{"formula": "CoPdAu2In", "sg": "P3m1", "case": "+2% uniaxial strain along [0001]", "xc": "PET-OMat-S (machine-learned potential)", "atomic volume [Å^3/atom]": 18.8}